Simulation summary

LaCd(100) [Pm$\bar{3}$m] on a NiGe(001) [Pnma] substrate by r2SCAN+rVV10 => work of separation 3.11 J/m², shortest distance across 2.84 Å, contact potential -1.69 eV